Calculated properties

## cubic yttrium oxide (Ia-3), V_Y-N_O associate, C1 geometry, q = +4
PBEsol at r2SCAN's lattice results
average distance between the defect N atom and 3 neighboring O atoms: 1.260 Å